r2SCAN+rVV10 run on chlorinated α-Al₂O₃(0001) (5.1 nm⁻² terminal Cl, 5.1 nm⁻² bridging OH), reaction O-H* + ZrCl4 → O-ZrCl3* + HCl (first ligand exchange), 1.37 nm² cell finished: length of the new Zr-O bond in the product = 2.27 Å